First-principles data

## Ba2Ge in Fm-3m
r2SCAN meta-GGA results
net magnetization: 0.00 Bohr magnetons per atom

## FePt3Ga4 in R3
r2SCAN meta-GGA results
remark: the magnetic order is undecided
net magnetization: 0.00 Bohr magnetons per atom

## Zr6TaIn3C6Bi2 in P2/m
r²SCAN+rVV10 results
net magnetization: 0.00 Bohr magnetons per atom

## SrCa2O3 in I4/mmm
r2SCAN meta-GGA results
net magnetization: 0.00 Bohr magnetons per atom

## CdGa2SiN4 in Pmn21
HSEsol results
net magnetization: 0.00 Bohr magnetons per atom

## NiPt6Al in P4/mmm
r2SCAN meta-GGA results
net magnetization: 0.24 Bohr magnetons per atom

## TlZr3Te2 in P4/mmm
r2SCAN meta-GGA results
net magnetization: 0.00 Bohr magnetons per atom

## Cs2B3C13 in Cmmm
r2SCAN meta-GGA results
net magnetization: 0.00 Bohr magnetons per atom

## La4Pt6O19 in Pn-3
r2SCAN meta-GGA results
net magnetization: 0.07 Bohr magnetons per atom

## FeSb2Se4 in C2/m
r²SCAN+rVV10 results
net magnetization: 0.00 Bohr magnetons per atom

## NaSn2O3(OH)3 in Cm
r²SCAN+rVV10 results
net magnetization: 0.00 Bohr magnetons per atom

## BaPbTeIF in P4/nmm
optB86b-vdW results
net magnetization: 0.00 Bohr magnetons per atom